Calculations on boron replacing germanium at the Shockley partial of 90° character in germanium (Ge) [Fd-3m, #227] (Burgers vector 1/6⟨112⟩, line along ⟨110⟩, glide plane (111), core structure: glide set, with the double-period reconstruction, one defect per 16.1 Å of line) with HSE06 on r²SCAN geometries (remark: not checked against measurements; an electronic state is unsure) yield an equilibrium charge state q at the dislocation core for E_F = E_VBM + E_g/2 of -1 e and an equilibrium charge state q in the bulk for E_F = E_VBM + E_g/2 of -1 e.